Calculated properties

CsCl-type RuAl Σ5(310)[001] STGB decorated with C interstitials, 3.55 solute atoms per nm² by r2SCAN + Landauer transport (remark: this method missed its lab check on pure metals' clean boundaries; the solute changed the boundary's structure; may not be converged) -> specific resistance added to the clean boundary's -0.32 fΩ m², specific resistance 2.08 fΩ m², mean electron reflection probability 73.0 %, Landauer conductance per area 0.3519 ×10¹⁵ S/m²
zinc blende boron phosphide in F-43m, interstitial nitrogen atom, charge +1, no free-carrier scattering, 1e20 defects/cm³ by PBEsol (partly with r2SCAN force constants) + T-matrix and Boltzmann transport (remark: the same calculation in r2SCAN missed its lab check on dopants that give free carriers; from a small supercell, whose images affect the defect strongly) -> lattice thermal conductivity at 200 K 283 W/(m K), lattice thermal conductivity at 400 K 132 W/(m K), lattice thermal conductivity at 600 K 93.0 W/(m K)
GaN (gallium nitride), interstitial argon atom by DFT-HSE06 (remark: the carriers may be the host's own; a lower state may be missing; the host's gap may be too narrow; this method missed its lab check) -> transition level above valence band (+2/+1) 0.72 eV, transition level below conduction band (+2/+1) 2.50 eV, transition level above valence band (+1/0) 1.37 eV, transition level below conduction band (+1/0) 1.84 eV
wurtzite Al0.67Sc0.33N(0001) capacitor with short-circuited Pt(111) electrodes, 8 cation planes thick, ordered alloy with zigzag chains of the rarer cation, fcc Pt strained to fit the film, single domain, with 1 N added for each outermost cation at its top interface, polarized toward the top interface by RPBE on r2SCAN+rVV10 geometries (remark: the same calculation in HSE06 missed its lab check) -> electron barrier (interface that the polarization points away from) 1.55 eV, electron barrier (interface that the polarization points toward) 1.52 eV, hole barrier (interface that the polarization points away from) 1.34 eV, hole barrier (interface that the polarization points toward) 1.37 eV
F-terminated α-Al2O3(0001) (10.2 F/nm²), reaction Al* + F* + Sn(acac)2(g) → Al(acac)* + SnF(acac)(g) at a top Al atom (originally bonded to 3 F and 3 O), in a rebuilt form of the surface, 1.37 nm² cell by RPBE//r2SCAN+rVV10 (remark: not checked against measurements; the starting site has a lower form; the surface has many rebuilt forms, and lower ones may exist) -> reaction energy of the ligand's uptake -1.16 eV
AlN(10-10), with one NH2 on each top Al and one H on each top N, after adsorbing 8.6 HF per nm², 0.93 nm² cell by rev-vdW-DF2//r2SCAN+rVV10 (remark: a rebuilt layer, which a real surface needn't reach) -> shift of the vacuum level from the unmodified surface (against the potential deep in the slab) -0.20 eV
GeSi3 in P-4m2, K on Ge's site, an ordered alloy by DFT-HSE06 (remark: a charge may not be stable; this method missed its lab check) -> transition level above valence band (+1/0) 0.39 eV, transition level below conduction band (+1/0) 0.53 eV, transition level above valence band (0/-1) 0.57 eV, transition level below conduction band (0/-1) 0.35 eV
a-InGaZnO4 cooled at a rate of 270 × 10¹² K/s, Zn atom (neighbours O at 1.88, 1.95, 2.02 and 2.17 Å; nearest metal Ga at 2.83 Å), defect-free, quenched sample 1 by DFT-r2SCAN (remark: not checked against measurements; a learned potential made the glass) -> initial-state Zn 1s binding-energy shift (relative to its element's mean in the defect-free film) 0.20 eV
gaseous CuCp(CO)⁻, doublet, anion of: carbonyl(cyclopentadienyl)copper by ωB97X-D3(BJ) (remark: the ion is at best metastable) -> Hirshfeld charge on the Cu atom 0.27 e, Hirshfeld charge on the cyclopentadienyl ligand -0.70 e, Hirshfeld charge on the carbonyl ligand -0.57 e, Hirshfeld spin population on the Cu atom 0.18, Hirshfeld spin population on the cyclopentadienyl ligand 0.04, Hirshfeld spin population on the carbonyl ligand 0.78
intermediate in the aqueous oxidation of the Ge-H bond of Ge(SiH3)2(OH)-H (a cluster model of SiGe) by HO2⁻, 3 further explicit waters, etchant at 1 mol/L, multistep oxidation; at this point: adduct by B3LYP-D4/C-PCM -> Ge-H distance (bond to the leaving group) 1.549 Å
slab model of the tetragonal HfO2 (100) surface (P42/nmc, free-standing, 6 cation layers), indexed on a 3.6 × 3.6 × 5.2 Å cell, bare by r2SCAN+rVV10 (remark: not checked against measurements; the film left that phase as it relaxed, and what it became depends on the search) -> mean cation Bader charge in cation layer 1 (counted from the surface, mean of both faces) 2.60 e, mean cation Bader charge in cation layer 2 (counted from the surface, mean of both faces) 2.63 e, mean cation Bader charge in cation layer 3 (counted from the surface, mean of both faces) 2.64 e
CH3N* → CH3* + N* on Al/Co-terminated CoAl(110) by rev-vdW-DF2 (remark: not checked against measurements) -> reaction energy (each species adsorbed separately) -0.04 eV
free-standing (011) slab of polar orthorhombic (Pca21) ZrO2 with 4 cation layers, polar axis c, with 3 H2O taken up on each face and 1 × (H⁺ taken off on the positive face and H⁺ added on the negative face) per 38 Å² cell by r2SCAN on r2SCAN+rVV10 geometries (remark: not checked against measurements; rough, as the bare film leaves this phase) -> energy change from the bare film (per cell, taking up H2O, negative if favorable) -6.368 eV
antiparallel bilayer of MoSe2 in AbA CbC stacking, sites lettered from the bottom, anions in capitals by HSE06 on r2SCAN+rVV10 geometries (remark: not checked against measurements) -> computed band gap 1.8 eV
gaseous IrH(acac)(cod)Cl, acac: acetylacetonate, cod: 1,5-cyclooctadiene by ωB97X-D3(BJ) -> dipole moment 5.02 D
clean p(2×2)-reconstructed Ge(100) surface with asymmetric (buckled) dimers after uptake of 9.4 O atoms/nm², removal of one surface atom as GeO(g), 1.28 nm² cell by HSE06//r2SCAN+rVV10 (remark: not checked against measurements; a rebuilt layer, which a real surface needn't reach; an upper bound) -> removal energy (at the easiest site found, with any ligands taken from the surface) 3.12 eV